Simulation summary

According to r2SCAN, Co2FeTi (#123) has a net magnetization of 1.43 μB per atom.
At the r2SCAN+rVV10 level, Zn3Li3Rb3TeS5 (#44) shows a shear modulus of 21 GPa and a Young's modulus of elasticity of 52 GPa.
According to HSE06, GaScSr2Se5 (#36) has a calculated minimum direct energy gap of 2.24 eV and a ρ_calc of 4.84 g/cm^3.
According to r2SCAN+rVV10, interstitial Ag in Hg3Te2Se (C2) has a change in cell volume induced by one extra silver atom of 7.8 Å3 and a total magnetic moment of the cell with one extra Ag atom relative to the pristine cell of 0.00 μ_B.
At the LDA level, WSc8N10 (#12) shows a shear modulus of 159 GPa and a Young's modulus of elasticity of 384 GPa.
According to r2SCAN+rVV10, Hg2GeTe2Se2 (#5) has a net magnetization of 0.00 μB per atom.
According to r2SCAN, BaSrH4 (P4/mmm) has a formation energy per atom of -0.60 eV per atom.
According to r2SCAN, AlGaZnSiN4 (230) (#7) has a surface energy γ of 2.09 J m-2.
According to r2SCAN, TiMgGe3O9 (#2) has a formation energy per atom of -2.29 eV per atom.
According to r2SCAN+D4, a (001) slab of lutetium tritelluride (LuTe3) (#4) has an E_vac − E_F of 6.03 eV.
At the r2SCAN+rVV10 level, AgLa4Te12 (#8) shows a net magnetization of 0.00 μB per atom.
According to HSE06, BeBa3O4 (#167) has a calculated band gap of 4.26 eV.